DFT results

crystal, space group, system, theory, remark, result, measured
FeReS4, P2/m, -, RPBE, -, theoretical bandgap energy 0.0 eV, -
cubic perovskite CsPbCl3, -, +1.6% isotropic strain within the (001) plane, HSE06@PBE, -, theoretical bandgap energy 2.9 eV, -
ScGe2SbS5, -, 2D sheet, r2SCAN, doubtful, EA 5.6 eV, -
ordered Zr0.5Ti0.5VSi2, Pmm2, -, PET-OMat-S (machine-learned potential), without LO-TO splitting, highest Γ-point phonon frequency 404 cm⁻¹, -
PdFe3, Cmmm, -, PBEsol, -, ρ 9.194 g/cm³; mean nearest-neighbor separation 2.588 angstrom; lattice parameter a 5.179 angstrom; unit-cell parameter b 7.383 angstrom; length of lattice vector c 2.588 angstrom; avg. NN distance at the Fe site (12 neighbors) 2.596 angstrom, -
Sr2TiNbO6, P4/mmm, -, r²SCAN+rVV10, -, average DOS within approximately ±0.2 eV of the Fermi level 0.197 states/eV per atom, -
NaZn3B, P6/mmm, P = 6 GPa, PBEsol, doubtful, average DOS within approximately ±0.2 eV of the Fermi level 0.265 states/eV per atom, -
hexagonal ZnSe, -, +1.5% isotropic strain within the (0001) plane, WC, -, mh* (harmonic average over directions) 0.208 mₑ, "unstrained ZnSe (zincblende, F-43m): hole mass 0.6 m_e"